At the r2SCAN+D3(BJ) level, HfZr2S4Se2 [P-3m1] shows a strong-absorption edge at α = 10 × 10⁴ cm⁻¹ of 1.740 eV, a R(589 nm) of 40.22 %, an index of refraction at 589 nm of 3.895, a k (589 nm) of 1.449, an index of refraction at 193 nm of 2.027 and a k (193 nm) of 2.119.